KAsF6 (R-3m), (11-20) surface, 15.0 Å film by WC → E$_{vac}$ − E$_{CBM}$ 5.0 eV
arsenopyrite-type FeAsSe(100) slab, film thickness 10.7 Å by PBEsol → E$_{vac}$ − E$_{CBM}$ 4.7 eV
calcium dioxide, (001) thin film, about 14 Å thick, with magnesium in place of the outermost calcium by r2SCAN → E$_{vac}$ − E$_{CBM}$ 3.3 eV
Ba$_{2}$H$_{3}$I(11$\bar{2}$0) slab (No. 164), film thickness 4.4 Å by HSE06 → E$_{vac}$ − E$_{CBM}$ 1.1 eV